DFT results

## rock-salt indium monophosphide (Fm$\bar{3}$m, cubic)
HSE06 hybrid DFT results
ΔE$_f$: -0.02 eV per atom
expt.: InP (F-43m): formation enthalpy -88.7 kJ/mol (298 K)

## Nb$_4$TiC$_4$ (I4/m, tetragonal)
r2SCAN-L results
remark: doubtful: it includes the strain energy of another functional's geometry
ΔE$_f$: -0.74 eV per atom

## wolframite-type GaTaO4 (P2/c)
r2SCAN meta-GGA results
ΔE$_f$: -2.69 eV per atom

## RbIBr$_6$ (R$\bar{3}$m, rhombohedral)
PET-MAD-S 1.6 (machine-learned potential) results
ΔE$_f$: -0.68 eV per atom

## PtPdTe$_3$Se (P3m1, trigonal)
vdW-DF3-opt2 results
ΔE$_f$: -0.32 eV per atom

## Ca$_2$SnI$_6$ (R$\bar{3}$m, rhombohedral)
r2SCAN+rVV10 results
ΔE$_f$: -1.67 eV per atom

## Na$_2$H$_4$InO$_4$F (P4/nmm, tetragonal)
SevenNet-l3i5+D3(BJ) (machine-learned potential) results
ΔE$_f$: -1.50 eV per atom

## CaAgTeF (P4/nmm)
HSE06 hybrid DFT results
ΔE$_f$: -2.02 eV per atom